Computed values

We ran DFT-PBE on the (110) face of Ta$_{2}$NbRu$_{3}$ (space group P4/mmm, #123) (4.3 Å film) and found that its work function φ is 4.34 eV. We ran DFT-PBEsol on the (110) face of magnesium tantalate (MgTa$_{2}$O$_{6}$) (space group Pmn2$_{1}$, #31) (8.9 Å film) and found that its electron affinity χ is 5.26 eV. When sulfur-site iodine (site 3 of 8) in ZrSnS$_{4}$ (space group P3m1, #156) (1 in 24) is calculated with PBE+D3(BJ) (remark: doubtful), the net spin magnetisation per cell is 0.485 Bohr magnetons and the maximum atom-resolved spin moment is 0.034 Bohr magnetons. We ran PET-OMat-S+D3(BJ) (machine-learned potential) on a sheet of GeCrTe3 (space group R-3) (1 layer) and found that its energy of cleavage is 0.43 J m-2. We ran DFT (LDA) on sulfur-site phosphorus in zirconium carbosulfide MAX phase (1 in 8) and found that its density of states within about 0.4 eV of the Fermi energy is 0.223 states/eV per atom. We ran DFT (r2SCAN) on nitrogen-site selenium (site 5 of 6) in GaAl$_{5}$N$_{6}$ (space group P3m1, #156) (1 in 24) (remark: doubtful: it includes the strain energy of another functional's geometry) and found that its substitutional energy is 4.85 eV. When iron-site lead in Bi$_{2}$FeAlO$_{6}$ (space group R3, #146) (1 in 4) is calculated with DFT-PBEsol (remark: not the ground state), the net spin magnetisation per cell is 14 Bohr magnetons and the maximum atom-resolved spin moment is 3.833 Bohr magnetons. We ran optB88-vdW on a sheet of Sn2PtS4Se2 (space group C2/m) (1 layer) (remark: doubtful: it includes the strain energy of another functional's geometry) and found that its ΔH$_{f}$ is -0.35 eV/atom.